Simulation summary

Compound; Theory; Result
AlH(N(CH3)3) adsorbate on the Al/Sc-terminated (111) surface of Al3Sc; rev-vdW-DF2; "shortest bond from adsorbate Al to surface Al 2.56 Å; shortest bond from adsorbate Al to surface Sc 2.65 Å; shortest bond from adsorbate H to surface Sc 2.13 Å; Al-N bond length within the adsorbate 2.01 Å; C-N bond length within the adsorbate 1.49 Å; Al-H bond length within the adsorbate 1.68 Å"
Al(N(CH3)2)Cl2 adsorbed on Al-terminated θ-CuAl2(001); rev-vdW-DF2; "shortest bond from adsorbate Al to surface Al 2.59 Å; shortest bond from adsorbate N to surface Al 2.01 Å; shortest bond from adsorbate Cl to surface Al 2.48 Å; Al-N bond length within the adsorbate 1.96 Å; C-N bond length within the adsorbate 1.49 Å; longest Al-Cl bond length within the adsorbate 2.26 Å"